Calculated properties

Calculations on the (22-1) surface of Sc3Al8Ge (C2/m) with DFT (r2SCAN) yield a work function of 4.28 eV.
Calculations on a (112)-oriented O2 Pb1 U2 surface (I4/mmm) with DFT (r2SCAN) yield a work function of 3.05 eV.
With r2SCAN+rVV10, we obtain for a (331)-oriented Cu1 Sc2 Zn1 surface (Fm-3m) a work function of 3.51 eV.
With DFT (r2SCAN), we obtain for a (10-12)-oriented C4 Mo1 Ti2 V1 surface (P6_3/mmc) a work function of 4.24 eV.
Calculations on the (10-12) surface of Nd5Bi3 (P63/mcm) with r2SCAN+rVV10 yield a work function of 3.22 eV.
Calculations on a (001)-oriented Ag1 Cu1 Sn1 Te3 surface (P2_1/m) with r2SCAN+rVV10 yield a work function of 4.59 eV.
Calculations on a (01-12)-oriented Al1 O2 Pt1 surface (R-3m) with DFT (r2SCAN) yield a work function of 4.76 eV.
Calculations on the (001) surface of Pt5Si3 (Fmmm) with DFT (r2SCAN) yield a work function of 4.45 eV.
Calculations on a (121)-oriented Ni5 P2 Pr1 surface (Immm) (non-spin-polarized) with DFT (r2SCAN) yield a work function of 4.06 eV.
With r2SCAN+rVV10, we obtain for the (01-15) surface of NaSc3S4 (R-3m) a work function of 2.91 eV.
With r2SCAN+rVV10, we obtain for a (11-20)-oriented Bi3 In1 Pb3 Te8 surface (R-3m) a work function of 3.95 eV.
Calculations on a (21-30)-oriented B1 Hf5 Si3 surface (P6_3/mcm) with DFT-PBEsol yield a work function of 4.43 eV.
With DFT (r2SCAN), we obtain for a (0001)-oriented Ga1 Li1 Pt1 surface (P6_3/mmc) a work function of 3.55 eV.
Calculations on a (01-12)-oriented C2 N1 Nb1 Ti2 surface (P-3m1) with DFT (r2SCAN) yield a work function of 3.39 eV.
With DFT (r2SCAN), we obtain for a (110)-oriented Ge1 Mo1 Nb1 Si3 surface (P4mm) a work function of 4.12 eV.
Calculations on a (101)-oriented orthorhombic cobalt ditelluride surface with DFT (r2SCAN) yield a work function of 4.70 eV.
With DFT (r2SCAN), we obtain for a (110)-oriented N1 O5 Sc6 surface (P4/mmm) a work function of 2.22 eV.
With r2SCAN+rVV10, we obtain for the (10-11) surface of TiTa2 (P-3m1) a work function of 3.61 eV.
Calculations on a (0001)-oriented La1 N7 Sm2 Th4 surface (P6_3/mmc) with DFT (r2SCAN) yield a work function of 3.68 eV.
Calculations on the (001) surface of Fe8Co3Au (P4/mmm) with DFT (r2SCAN) yield a work function of 4.56 eV.
With DFT (r2SCAN), we obtain for a (103)-oriented Al4 Ni1 Zn1 surface (P4/mmm) (non-spin-polarized) a work function of 4.15 eV.
With DFT (r2SCAN), we obtain for the (41-50) surface of BiIrTe6 (R-3) a work function of 5.14 eV.
With DFT (r2SCAN), we obtain for a (110)-oriented B1 Co6 Zr2 surface (Fm-3m) a work function of 4.42 eV.
Calculations on a (021)-oriented Au1 Cu1 Sc1 surface (Cmcm) with r2SCAN+rVV10 yield a work function of 3.30 eV.
Calculations on a (114)-oriented B2 Ni2 Ta1 surface (I4/mmm) (non-spin-polarized) with DFT-PBEsol yield a work function of 4.60 eV.
Calculations on a (113)-oriented Ag1 P1 Pt5 surface (P4/mmm) with r2SCAN+rVV10 yield a work function of 5.42 eV.
With DFT (r2SCAN), we obtain for a (103)-oriented Au1 Ba1 Cu3 Te2 surface (P2_1/m) a work function of 3.76 eV.
With DFT (r2SCAN), we obtain for the (01-12) surface of MgV2B6 (R-3m) a work function of 4.01 eV.
With DFT (r2SCAN), we obtain for a (10-10)-oriented C4 Hf1 Nb3 surface (P-3m1) a work function of 3.45 eV.
With DFT (r2SCAN), we obtain for a (201)-oriented Co3 Mn1 surface (Cmmm) a work function of 4.68 eV.
With DFT (r2SCAN), we obtain for a (40-1)-oriented Au5 Sc4 Zr1 surface (C2/m) a work function of 3.55 eV.
With DFT-PBEsol, we obtain for a (100)-oriented Sc4 Se3 Si1 surface (I4/mmm) a work function of 3.42 eV.